With strained cells' levels (r2SCAN, without spin-orbit coupling), we obtain for CsPN2 in C2/c a hole deformation potential Ξh of 1.5 eV.
With strained cells' levels (r2SCAN, without spin-orbit coupling), we obtain for ThOTe in P4/nmm (temperature: 600, bands: hse06, carriers: holes, doping: 19) a hole deformation potential Ξh of 4.2 eV.
Calculations on wurtzstannite Cu2ZnSnS4 (temperature: 600, bands: hse06, carriers: holes, doping: 19) with strained cells' levels (r2SCAN, without spin-orbit coupling) yield a hole deformation potential Ξh of 1.9 eV.
With strained cells' levels (r2SCAN, without spin-orbit coupling), we obtain for Mg2ZnAs2 in P3m1 a hole deformation potential Ξh of 3.2 eV.
With strained cells' levels (r2SCAN, without spin-orbit coupling), we obtain for Ca3SnSe4 in R-3m (temperature: 600, bands: hse06, carriers: holes, doping: 19) a hole deformation potential Ξh of 1.5 eV.
With strained cells' levels (r2SCAN, without spin-orbit coupling), we obtain for AgZn2GaS4 in I-4 (temperature: 600, bands: hse06, carriers: holes, doping: 19) a hole deformation potential Ξh of 2.0 eV.
Calculations on As2Se3 in Pnma with strained cells' levels (r2SCAN, without spin-orbit coupling) yield a hole deformation potential Ξh of 2.1 eV.
Calculations on Ag2BeSiTe4 in I-4 with strained cells' levels (r2SCAN, without spin-orbit coupling) yield a hole deformation potential Ξh of 2.3 eV.